Simulation summary

In the lab, SnO2 (P42/mnm) shows an electronic permittivity of 4.1 (approximate value). We ran DFT (r2SCAN) on SnO2 [P4_2/mnm] (remark: a coarse k-mesh leaves it low) and found that its optical relative permittivity ε_opt is 4.1.
We ran r2SCAN+rVV10 on the interface between yttrium (0001) and molybdenum monoboride (110) and found that its ideal work of separation is 3.42 J m⁻², its adhesion energy Wad (capped at twice the metal's surface energy) is 2.42 J m⁻², its wetting angle is 0 ° and its interfacial distance is 1.98 Å.